DFT results

We ran DFT-r2SCAN on LaAuSn in P63mc and found that its ρ_calc is 9.10 g/cc, its energy of cohesion is 4.48 eV per atom and its density of states at the Fermi level is 0.069 per eV per atom.

When MnAsTe₃ in #148 is calculated with r2SCAN+rVV10, the E_f is -0.2 eV per atom.

When Li₃Ru₂ZnP₃ in #129 (spin polarization neglected) is calculated with DFT-r2SCAN, the atomic volume is 15 Å³/atom.

When LuNiIn2 in Cmcm is calculated with DFT-r2SCAN, the magnetic moment per atom is 0.0 μ_B/atom.

We ran DFT-r2SCAN on RbBaHfTaO₆ in #216 and found that its atomic volume is 14 Å³/atom.

We ran DFT-r2SCAN on CaZrBi in #129 and found that its atomic volume is 28 Å³/atom.

When Cs2Ag2TiTe4 in P42/mcm is calculated with DFT-PBE, the ρ_calc is 5.15 g/cc and the energy of cohesion is 3.13 eV per atom.

We ran r2SCAN+rVV10 on orthorhombic CsPbBr₃ (remark: the crystal is unstable) and found that its energy of decomposition with release of solid Br is 1.62 eV per Br atom.

When beta-KFeSiO₄ is calculated with DFT-PBE, the magnetic moment per atom is 0.0 μ_B/atom.

When SrCd2Ga2 in I4/mmm is calculated with DFT-r2SCAN, the E_f is -0.4 eV per atom.

When YCo₂Si₂ in #139 is calculated with DFT-r2SCAN, the atomic volume is 14 Å³/atom.

When Er₃V₂B₁₀ in #191 is calculated with DFT-PBE, the ρ_calc is 7.92 g/cc, the energy relative to competing phases is 31 meV/atom and the density of states at the Fermi level is 0.19 per eV per atom.